DFT-r2SCAN gives tetragonal Fe2LaGe2 in No. 139 a density of states within about 0.2 eV of the Fermi energy of 0.659 states/eV per atom.

DFT-PBE gives rhombohedral AgCoSi2As2 in No. 160 (remark: doubtful: it includes the strain energy of another functional's geometry) an enthalpy of formation of 0.1 eV per atom.

PET-MAD-S 1.6+D3(BJ) (machine-learned potential) predicts that rhombohedral InScN2 in No. 166 (pressurized to 6 GPa) has a volume per atom of 11 A^3/atom.

DFT-HSE06 predicts that Ca2TeSe in P4mm (P4mm order with 33% unlike pairs) has a calculated energy gap of 2.3 eV.

DFT-PBE gives orthorhombic TiSiO4 (titanium orthosilicate) in No. 20 (fixed GeSiO4 cell) (remark: doubtful) an average distance from the Ti site to its 4 nearest neighbors of 1.816 Å.

DFT-PBE gives trigonal HfSiO4 (hafnium orthosilicate) in No. 164 an electron effective mass m* of 0.79 m_e.

PBE+D3(BJ) predicts that tetragonal SrCaGe2O6 in No. 123 (remark: without LO-TO splitting) has a highest-frequency Γ mode without LO–TO splitting of 732 1/cm.

MACE-MPA-0 (machine-learned potential) gives rhombohedral Al3GaO6 in No. 146 ([11-20]–[0001] shear strain: +5.4%) an E(ε) − E(0) of 9.559 meV per atom and a shearing stress (τ) of 6.250 GPa.

r2SCAN+D3(BJ) gives rhombohedral AsCl3 (arsenous chloride) in No. 148 (pressurized to 1 GPa) an a-axis lattice constant of 6.290 Å, a lattice parameter c of 18.71 Å, a calculated density of 2.817 g/cm³ and an average nearest-neighbour interatomic distance of 2.208 Å.

DFT-PBEsol gives orthorhombic ReTaS2Te2 in No. 44 (under biaxial strain of +1.5% in the (010) plane) a volume per atom of 23 A^3/atom.

LDA+SOC predicts that rock salt lead(II) telluride (+1% [001] uniaxial strain) has a calculated min. direct gap of 0.220 eV. In experiments on unstrained PbTe (rocksalt, Fm-3m), the smallest direct gap is 0.32 eV (300 K, direct).

DFT-PBE gives CoRuNi2Ge4 in Pm a density of states within about 0.2 eV of the Fermi energy of 0.403 states/eV per atom.

PET-OMat-S (machine-learned potential) gives tetragonal NbTiHfN3 in No. 107 a C44 of 71.15 GPa, a Poisson's ratio (Hill) of 0.301, a vL (polycrystal) of 6.759 km/s, an aggregate shear-wave velocity VS of 3.606 km/s and a θD from the mean sound velocity of 540.5 K.

DFT-PBE gives orthorhombic Ga2YKSb2 in No. 25 a volume per atom of 30 A^3/atom.

DFT-PBE gives a two-dimensional crystal of PtTe2 (platinum ditelluride) an electron affinity χ of 3.9 eV.

DFT-PBEsol predicts that trigonal Sn2Ge5Si in No. 156 (+1.5% [0001] uniaxial strain) has an a-axis lattice constant of 4.136 Å, a lattice parameter c of 13.79 Å, a calculated density of 5.110 g/cm³, an average nearest-neighbour interatomic distance of 2.499 Å, a shortest bond length from Ge to its first coordination sphere of 2.440 Å and a longest Ge bond length in the first coordination shell of 2.684 Å.

DFT-r2SCAN gives trigonal Ni2Rb2Si2O7 in No. 162 a calculated gap between occupied and unoccupied bands at the sampled k-points (may overestimate the band gap, reported as 0 below 0.1 eV) of 3.06 eV.

DFT-PBE predicts that tetragonal NbAlPb2O6 in No. 123 (under biaxial strain of +1% in the (001) plane) has an a-axis lattice constant of 4.024 Å, a lattice parameter c of 7.826 Å, a calculated density of 8.259 g/cm³, an average nearest-neighbour interatomic distance of 2.109 Å, a shortest bond length from Al to its first coordination sphere of 1.929 Å and a longest Al bond length in the first coordination shell of 2.012 Å.

PW91 gives cubic AlGaO3 in No. 221 a density of states within about 0.2 eV of the Fermi energy of 0.423 states/eV per atom.

PET-OMat-S (machine-learned potential) gives monoclinic CaBaSb4 in No. 6 an enthalpy of formation of -0.7 eV per atom.

r2SCAN+rVV10 gives trigonal HgAs2O6 in No. 162 (under biaxial strain of +2.25% in the (0001) plane) (remark: without LO-TO splitting) a highest-frequency Γ mode without LO–TO splitting of 728 1/cm.

DFT-PBEsol gives orthorhombic WV in No. 65 an a-axis lattice constant of 3.070 Å, a unit cell dimension b of 4.405 Å, a lattice parameter c of 4.258 Å, a calculated density of 13.54 g/cm³, an average nearest-neighbour interatomic distance of 2.625 Å and a shortest bond length from W to its first coordination sphere of 2.625 Å.

DFT-PBEsol gives monoclinic SnSi3O8 in No. 10 a volume per atom of 9 A^3/atom.

GFN1-xTB (tight binding) predicts that InAl4P2As3 in R3m (+1% uniaxial strain along [0001]) has an E(ε) − E(0) of 0.709 meV per atom and a uniaxial stress (+ tensile, − compressive) of 1.014 GPa.